Calculated properties

O vacancy decorated with 2 H near the interface of Al2O3 on an Ga-terminated GaAs(001) substrate, 0.1 Å into the amorphous Al2O3 from interface 1, the upper cation-terminated (001) face of GaAs against Al2O3
functional: TASK
remark: one site in one model; one charge is only metastable; the same calculation in HSE06 missed its lab check
thermodynamic charge-state transition energy (0/-1) from the valence band top of GaAs: 1.97 eV